Simulation summary

crystal	symmetry	system	functional	remark	result
In3GaSe2S2	Pm	sheet, 2 layers	HSE06@PBE	doubtful	valence band maximum below the vacuum level 6.38 eV
tetragonal La$_5$Ag$_2$Sb (lanthanum silver antimonide)	I4/mcm	neutral missing Ag atom (v$_\text{Ag}$), 32-atom cell	r2SCAN	-	DOS within ~0.4 eV of E$_F$ 1.183 states/eV per atom
monoclinic Cu$_2$ZrTe$_3$ (copper zirconium telluride)	C2/m	(001) face, 21.4 Å film	PET-OMAD-S (machine-learned potential)	-	surface energy γ 0.40 J/m2
rhombohedral YSc$_6$InN$_8$ (yttrium scandium indium nitride)	R3m	-	HSE12	-	calculated widest gap in the density of states around E$_F$ 1.531 eV; calculated highest occupied to lowest unoccupied eigenvalue gap 1.531 eV
triclinic KCN$_6$O$_2$	P$\bar{1}$	P at the C position (P$_\text{C}$), 1 in 4	r2SCAN	-	net magnetic moment of the simulation cell (spin only) 1 μB; highest spin magnetic moment among all atomic sites 0.153 μB
AuCu5Sn6	P-31m	(11-20) surface, 3.6 Å film	HSE06	-	calculated bandgap energy 0.00 eV
PdAuAgCu	P4mm	(110) surface, 4.0 Å film	r2SCAN	doubtful	DOS within ~0.2 eV of E$_F$ 0.320 states/eV per atom
hexagonal Hf$_6$NiGa$_2$ intermetallic	P$\bar{6}$2m	-	PET-OMat-S (machine-learned potential)	-	C44 71.03 GPa; ν (Hill average) 0.307
tetragonal Mg$_2$Y intermetallic	I4$_1$/amd	(001) face, 20.6 Å film	r²SCAN+D3(BJ)-ATM+SOC	-	DOS within ~0.2 eV of E$_F$ 0.973 states/eV per atom
RuRb2Cl5Br(100) slab	#107	slab thickness = 7.0 Å	WC	-	net magnetic moment μ 0.22 μB/atom
tetragonal Sr$_8$BiSb$_5$ (strontium bismuth antimonide)	I$\bar{4}$	neutral Bi-on-Sb antisite (Bi$_\text{Sb}$) (site 1 of 2), 28-atom cell, from the pure elements	PBEsol	-	formation energy 0.27 eV
orthorhombic ordered Sn$_{0.5}$Ge$_{0.5}$O$_2$	Pmmm	Bi at the Sn position (Bi$_\text{Sn}$) (site 2 of 2), 1 in 6	vdW-DF3-opt2	doubtful: it includes the strain energy of another functional's geometry	substitution energy 3.31 eV
FeCo$_5$Al$_4$ intermetallic	-	(110) surface slab, about 8 Å thick, with Ga for the outermost Al	PBEsol	-	⟨d$_{NN}$⟩ 2.398 Å; distance between the outermost atomic planes 6.348 Å; distance from a substituted site to the nearest host atom in the film 2.449 Å
trigonal Zr$_2$Sn$_3$MoSe$_{12}$ (zirconium tin molybdenum selenide)	P312	-	rev-vdW-DF2	-	volume per atom 25.1 A^3/atom
tetragonal CaYPd$_5$Si$_2$ (calcium yttrium palladium silicide)	P4/mmm	Sc at the Y position (Sc$_\text{Y}$), 1 in 4	PBEsol	-	DOS within ~0.4 eV of E$_F$ 0.460 states/eV per atom
tetragonal ordered YSc$_{1.5}$In$_{1.5}$N$_4$	P$\bar{4}$m2	neutral Y-on-In antisite (Y$_\text{In}$) (site 3 of 3), 32-atom cell, from the pure elements	PET-OMAD-S+D3(BJ) (machine-learned potential)	-	formation energy -4.27 eV